DFT results

## tetragonal Al2AgZr [P4/mmm, tetragonal]
DFT (r2SCAN) results
mean interband ε″ (800–2500 nm): 21

## Pd4Pt3 [C2/m]
DFT (r2SCAN) results
mean interband ε″ (800–2500 nm): 70

## hexagonal Sn2Ga3PtY3 [P-62m, hexagonal]
DFT (r2SCAN) results
mean interband ε″ (800–2500 nm): 20

## Zr10Ga6C [P-31m]
DFT (r2SCAN) results
mean interband ε″ (800–2500 nm): 34

## Y2Ru2CP2 [C2/m]
DFT (r2SCAN) results
mean interband ε″ (800–2500 nm): 23

## orthorhombic Zn5Rh6B [Immm, orthorhombic]
DFT (r2SCAN) results
mean interband ε″ (800–2500 nm): 26

## monoclinic BiY6Sb2As3 [C2/m, monoclinic]
r²SCAN+rVV10 results
mean interband ε″ (800–2500 nm): 8.7

## triclinic Ir4Rh5W [P1, triclinic]
DFT (r2SCAN) results
mean interband ε″ (800–2500 nm): 106

## monoclinic ZnRh2Y2 [C2/c, monoclinic]
DFT (r2SCAN) results
mean interband ε″ (800–2500 nm): 35

## hexagonal Sc4ZnN2S [P-6m2, hexagonal]
DFT (r2SCAN) results
mean interband ε″ (800–2500 nm): 24

## tetragonal MgDy2Ge2 [P4/mbm, tetragonal]
DFT (r2SCAN) results
mean interband ε″ (800–2500 nm): 17

## orthorhombic NiCa2Si [Amm2, orthorhombic]
DFT (r2SCAN) results
mean interband ε″ (800–2500 nm): 17